r2SCAN run on Ga4NNi8 (P4/mmm) finished: enthalpy of formation = -0.25 eV/atom